First-principles data

formula & method & transition-state Al–Cl bond length for the bond being broken [angstrom] & absolute value of the transition-state imaginary frequency, frozen slab [cm⁻¹] & Q$_{ads}$^TS (Bader, net) [e] & ZPE correction to the forward barrier [eV] \\
\hline
Al(N(CH$_{3}$)$_{2}$)3Cl* → Al(N(CH$_{3}$)$_{2}$)3* + Cl* on the Al-terminated Al$_{3}$Ta(110) surface & rev-vdW-DF2 & 2.79 & 75 & -1.26 & -0.05 \\
the reaction AlCl* → Al* + Cl* on Mo(111) & rev-vdW-DF2 & 3.05 & 44 & -0.07 & -0.01 \\
the reaction Al(CH3)2Cl* → Al(CH3)2* + Cl* on Cu(111) & rev-vdW-DF2 & 3.91 & 54 & -0.02 & -0.03 \\
decomposition of chemisorbed or physisorbed Al(CH$_{3}$)Cl to surface-bound Al(CH$_{3}$) and Cl on Al/Sc-terminated Al$_{3}$Sc(111) & rev-vdW-DF2 & 3.18 & 42 & -0.43 & -0.02 \\